{"compound": "intermetallic TiNb2", "space_group": "I4/mmm", "method": "AM05", "near-Fermi-level density of states (DOS, window half-width ≈ 0.4 eV) [states/eV per atom]": 1.593}
{"compound": "intermetallic Ca2Ga2Al5", "space_group": "P4/mmm", "system": "gallium-site silicon, 1 in 8", "method": "TM", "near-Fermi-level density of states (DOS, window half-width ≈ 0.4 eV) [states/eV per atom]": 0.331}